the aqueous cleavage of the B-O bond of B(OH)2-OSi(OH)3 (a cluster model of borosilicate glass) by HF, 3 further explicit waters, etchant at 1 mol/L, an alternative to the lowest path found, associative path / LC-ωPBE-D3(BJ)/SMD//B3LYP-D4 (remark: this method missed its lab check) / Gibbs free energy barrier at 25 °C (largest rise from the reactants or any preceding minimum) 52.5 kJ mol⁻¹
Ge-H oxidation step for SiGe in aqueous PAA (peracetic acid) modeled with the GeH(SiH3)F-H cluster, multistep oxidation in 1 M etchant with 3 extra explicit solvent waters / ωB97M-V/SMD//B3LYP-D4 (remark: this method missed its lab check; B3LYP-D4 and ωB97M-V disagree, so the saddle may be misplaced; probably too high, as this functional overestimates saddles with a long O-O bond; ωB97M-V's barriers for Ge and SiGe are far above those from measured etch rates) / Gibbs free energy barrier at 25 °C (largest rise from the reactants or any preceding minimum) 130.1 kJ mol⁻¹ / log₁₀(k_TST/s⁻¹) per bond (25 °C, [etchant] = 1 M) -10.0 / dilute-limit log k at 25 °C (k = second-order Eyring rate constant per bond in M⁻¹ s⁻¹) -10.0